Calculations on a S-for-O substitution complexed with a Li interstitial defect (S_O–Liᵢ) in α-quartz SiO₂ [#154] (net spin 0 μB at charge +1 and 1 μB at charge 0) with HSE06 (remark: a lower electronic state was found; one charge is never the lowest (negative U); the pair isn't bound at some charges; such values missed their lab check) yield an E(q = +1, Req of q = 0) − E(q = +1, Req of q = +1) of 4.72 eV.

Calculations on an oxygen divacancy (Vac_O–Vac_O) in hafnon (HfSiO₄) (charge -2, atom: Hf with 5 O at 2.12 to 2.51 Å and 2 Si at 2.65 to 2.75 Å, 1.6 Å from the defect) with PBEsol ΔSCF on r2SCAN geometries (remark: such values missed their lab check, which had only other elements; the frozen core may make Hf's shifts 10 to 20% too large) yield a Hf 4f core-level shift relative to the perfect crystal of -2.52 eV.

With r2SCAN on HSE06 geometries, we obtain for Al on Hf's site next to interstitial Cu in monoclinic HfO2 [P21/c] (charge -1, spin 1/2, about C1 symmetry, nucleus: Hf with 7 O at 2.04 to 2.27 Å, 4.53 Å from the atom with the most spin) (remark: hardly checked against measurements for such a metal; this charge is never the stable one; the orbital term is left out, and may be large; the isotropic part lacks core polarization) a Hf-177 isotropic HFCC of 34.6 MHz and a ¹⁷⁷Hf anisotropic hyperfine parameter b (A∥ = a + 2b) of 0.88 MHz.

Calculations on a-In-Ga-Zn-O (In:Ga:Zn = 3:1:1) containing an O_i defect (at a site where it rests at charge 0 as a peroxide ion, with O bonded to In at 2.23 Å, In at 2.26 Å, and O bonded to In at 2.08 Å, Ga at 2.14 Å, Fermi level at the conduction band minimum, against ½O2) with DD-PBE0 (remark: a learned potential made the glass; not checked against measurements, and a related check on crystals missed; one site in one model; includes a lasting rearrangement of the glass) yield an E_f (q = -2) of -1.04 eV.

With HISS, we obtain for a Sn-for-In substitution complexed with an O vacancy defect (Sn_In–Vac_O) in bixbyite In₂O₃ [#206] (on the In site with 6 O neighbours at a mean 2.19 Å, net spin 0 μB at charge +3 and 1 μB at charge +2) (remark: one charge is never the lowest (negative U); the pair isn't bound at some charges; the host also self-traps holes; from an extrapolated curve; such barriers missed their lab check, and real ones can be far lower) a Marcus activation energy for hole capture by the defect in charge state +2 of 1.73 eV.

Calculations on IrF₆* → IrF₅* + F* on Ir(211) precovered with 7.3 CO/nm² (1.09 nm² cell) with harmonic transition-state theory on r2SCAN+rVV10//rev-vdW-DF2 (remark: the same calculation in rev-vdW-DF2 missed its lab check on clean surfaces' barriers; the layer has a lower arrangement that the search missed; the barrier may be too high, as the path starts above the reactants' lowest state; the layer rearranges into a higher form than its reference, and a lower one may exist; may be too fast, as any rise to the separated fragments isn't counted) yield a log10(k1/s⁻¹), forward step, T = 200 °C of 4.0, a log10(k1/s⁻¹), forward step, T = 300 °C of 5.4 and a log10(k1/s⁻¹), forward step, T = 400 °C of 6.5.

Calculations on monolayer CdCl₂ on monolayer GaSe in antiparallel AbbA BaC stacking (sites lettered from the bottom, anions in capitals, strained to a common lattice) with HSE06 on r2SCAN+rVV10 geometries (remark: not checked against measurements) yield a theoretical electronic band gap of 2.66 eV.

Calculations on GaAs(110) + 5.9 Br/nm² (adsorbed on the bare surface) (1.35 nm² cell) with r2SCAN+rVV10 (remark: a rebuilt layer, which a real surface needn't reach) yield a ⟨q_Bader⟩ before modification, lifted surface Ga bonded to 2 added Br of 0.68 e, a post-modification mean Bader charge, lifted surface Ga bonded to 2 added Br of 0.99 e, a mean interatomic distance r(Ga–As) in the unmodified structure for back bonds that remain intact when surface Ga binds 2 added Br and is lifted of 2.417 angstrom and a final mean length of the Ga–As back bonds that survive modification, for surface Ga lifted and bonded to 2 added Br of 2.503 angstrom.

Calculations on TiCl4 adsorbed on Si-terminated C54-TiSi2(111) precovered with 3.7 N(CH3)2 per nm² (1.36 nm² cell) with rev-vdW-DF2 (remark: this method missed its lab check on clean surfaces) yield an energy of adsorption (negative = exothermic) of -0.68 eV.

Calculations on the gas-phase ligand exchange Sc(Me-amd)Cp2 + SiH3N(CH3)2 → Sc(N(CH3)2)Cp2 + SiH3N(C(CH3)(NCH3))(CH3) (Me-amd: N,N'-dimethylacetamidinate) with ωB97M-V//ωB97X-D3(BJ) (remark: not checked against measurements) yield a 298 K enthalpy of the transition structure for elementary step 2 of 2 on the singlet PES relative to infinitely separated reactants of 59.0 kJ mol⁻¹.

Calculations on the uncharged aqueous species [Mg(C₅H₇O₂)(OH)(H₂O)₃] (octahedral, singlet, ligand bound by 2 carbonyl O; ligand, in any protonation state: acetylacetonate) with ωB97M-V/SMD//B3LYP-D4 with no outer waters yield a lowest Wiberg bond order from Mg to the ligand's carbonyl O of 0.10, a highest Wiberg bond order from Mg to the ligand's carbonyl O of 0.11, a Wiberg bond order of the Mg–hydroxide bond of 0.14 and a Mg–OH2 Wiberg bond index of 0.08.

With r2SCAN with HSE06 band edges, we obtain for interstitial Pt in Pb2ZrTiO6 [R3m] (remark: a lower state may be missing; a charge may not be stable; such peaks were too low in GaN) an emission peak energy for radiative electron capture in charge state +3 of 2.17 eV.

With binary-encounter-Bethe (BEB) theory on G0W0 levels//ωB97X-D3(BJ), we obtain for gaseous Mo(NtBu) (name: (tert-butylimido)molybdenum) (remark: not checked against measurements; a ground state's spin is unsure) a Maxwell-averaged electron ionisation rate coefficient ⟨σv⟩ at Te = 2 eV of 2.8e-15 m³/s, a Maxwell-averaged electron ionisation rate coefficient ⟨σv⟩ at Te = 3 eV of 1.2e-14 m³/s, a Maxwell-averaged electron ionisation rate coefficient ⟨σv⟩ at Te = 5 eV of 4.8e-14 m³/s and a Maxwell-averaged electron ionisation rate coefficient ⟨σv⟩ at Te = 10 eV of 1.9e-13 m³/s.

Calculations on a C-for-N substitution complexed with a C-for-N substitution (C_N–C_N) in wurtzite AlN [#186] (charge -1, spin 1/2, about Cs symmetry, nucleus: Al with 1 C at 1.91 Å and 3 N at 1.91 to 1.93 Å, 1.91 Å from the atom with the most spin) with HSE06 (remark: the isotropic part lacks core polarization) yield an isotropic hyperfine parameter a for ²⁷Al of 9.98 MHz and an axial part b of the aluminum-27 hyperfine interaction (A∥ = A_iso + 2b) of 1.96 MHz.

Calculations on an In atom (bonded to 6 O; 3.64 Å from the defect) at interstitial H (charge +1; as a hydroxyl; nearest metals Zn at 2.4 Å, In at 2.5 Å, Zn at 2.5 Å, In at 2.9 Å and Zn at 3.1 Å) in amorphous oxide of In and Zn in the atomic ratio 2:1 with HSE06 on r2SCAN geometries (remark: such values missed their lab check, which had only other elements; a learned potential made the glass) yield an indium-115 quadrupolar coupling C_Q of 103 MHz.

With r2SCAN+rVV10, we obtain for a surface Cu atom (bonded to 9 Cu, and to W of the adsorbate; 0.3 Å below the adsorbate-free surface's top heavy atom) beside the adsorbed product of the step WCl5 → WCl4* + Cl* on clean Cu(100) (coverage 0.99 per nm²) (remark: may be in another magnetic state; the product may have lower forms) a smallest bond length d(Cu–Cu) of 2.35 angstrom, a length of the longest copper–copper bond of 3.24 angstrom and a surface–adsorbate Cu–W bond length of 2.31 angstrom.